DFT results

- Ce2 In8 Rh1 (P4/mmm, #123): r2SCAN 5d-projected electron count per Ce site in the occupied bands 2.6, centroid of the occupied Ce 5d PDOS (E$_F$ = 0) -2.24 eV, 4f-projected electron count per Ce site in the occupied bands 1.1, centroid of the occupied Ce 4f PDOS (E$_F$ = 0) -0.44 eV, 4d-projected electron count per Rh site in the occupied bands 8.4, centroid of the occupied Rh 4d PDOS (E$_F$ = 0) -2.39 eV
- In3 Sn1 (I4/mmm, #139): r2SCAN 5s-projected electron count per In site in the occupied bands 1.4, centroid of the occupied In 5s PDOS (E$_F$ = 0) -4.42 eV, 5p-projected electron count per In site in the occupied bands 1.7, centroid of the occupied In 5p PDOS (E$_F$ = 0) -3.83 eV, 5s-projected electron count per Sn site in the occupied bands 1.6, centroid of the occupied Sn 5s PDOS (E$_F$ = 0) -6.45 eV
- Ir1 Mn1 Te4 (P2/m, #10): r2SCAN+rVV10 3d-projected electron count per Mn site in the occupied bands 5.5, centroid of the occupied Mn 3d PDOS (E$_F$ = 0) -3.42 eV, 5d-projected electron count per Ir site in the occupied bands 8.1, centroid of the occupied Ir 5d PDOS (E$_F$ = 0) -2.88 eV, 5s-projected electron count per Te site in the occupied bands 1.9, centroid of the occupied Te 5s PDOS (E$_F$ = 0) -11.56 eV
- Ni4 S4 Ti1 (I$\bar{4}$2m, #121): r2SCAN 3d-projected electron count per Ni site in the occupied bands 8.8, centroid of the occupied Ni 3d PDOS (E$_F$ = 0) -1.77 eV, 3d-projected electron count per Ti site in the occupied bands 3.1, centroid of the occupied Ti 3d PDOS (E$_F$ = 0) -3.01 eV, 3p-projected electron count per S site in the occupied bands 4.6, centroid of the occupied S 3p PDOS (E$_F$ = 0) -5.05 eV
- C$_{15}$H$_{15}$Br$_2$Cu$_2$N$_3$O$_3$ (P$\bar{1}$, #2): r2SCAN+rVV10 2p-projected electron count per C site in the occupied bands 2.4, occupied C 2p band centre relative to the VBM -6.62 eV, 2p-projected electron count per O site in the occupied bands 4.0, occupied O 2p band centre relative to the VBM -6.23 eV, 4p-projected electron count per Br site in the occupied bands 5.6, occupied Br 4p band centre relative to the VBM -2.69 eV
- La2Ru3Ga9 (Cmcm): r2SCAN 4s-projected electron count per Ga site in the occupied bands 1.0, centroid of the occupied Ga 4s PDOS (E$_F$ = 0) -6.45 eV, 4p-projected electron count per Ga site in the occupied bands 2.0, centroid of the occupied Ga 4p PDOS (E$_F$ = 0) -3.48 eV
- Ge1 Ni2 Y1 (R$\bar{3}$m, #166): r2SCAN 4p-projected electron count per Ge site in the occupied bands 3.3, centroid of the occupied Ge 4p PDOS (E$_F$ = 0) -3.82 eV
- Ge1 Hf1 Ti1 (P$\bar{6}$2m, #189): r2SCAN 5d-projected electron count per Hf site in the occupied bands 3.2, centroid of the occupied Hf 5d PDOS (E$_F$ = 0) -1.79 eV, 3d-projected electron count per Ti site in the occupied bands 2.9, centroid of the occupied Ti 3d PDOS (E$_F$ = 0) -1.37 eV, 4s-projected electron count per Ge site in the occupied bands 1.3, centroid of the occupied Ge 4s PDOS (E$_F$ = 0) -9.15 eV
- H1 Ni1 Zr1 (Cmcm, #63): r2SCAN 4d-projected electron count per Zr site in the occupied bands 3.2, centroid of the occupied Zr 4d PDOS (E$_F$ = 0) -2.70 eV, 3d-projected electron count per Ni site in the occupied bands 8.8, centroid of the occupied Ni 3d PDOS (E$_F$ = 0) -2.07 eV, 1s-projected electron count per H site in the occupied bands 1.2, centroid of the occupied H 1s PDOS (E$_F$ = 0) -6.10 eV
- SrMnB2O5 (Pbca): r2SCAN+U 3d-projected electron count per Mn site in the occupied bands 5.2, occupied Mn 3d band centre relative to the VBM -2.10 eV, 2p-projected electron count per B site in the occupied bands 1.1, occupied B 2p band centre relative to the VBM -5.67 eV, 2p-projected electron count per O site in the occupied bands 5.1, occupied O 2p band centre relative to the VBM -3.88 eV
- Al1 Ba2 Ga3 (Cm, #8): r2SCAN 3p-projected electron count per Al site in the occupied bands 2.4, centroid of the occupied Al 3p PDOS (E$_F$ = 0) -2.65 eV
- SrAs2 (Pnma): r2SCAN+rVV10 4s-projected electron count per As site in the occupied bands 1.7, centroid of the occupied As 4s PDOS (E$_F$ = 0) -11.01 eV, 4p-projected electron count per As site in the occupied bands 3.8, centroid of the occupied As 4p PDOS (E$_F$ = 0) -3.14 eV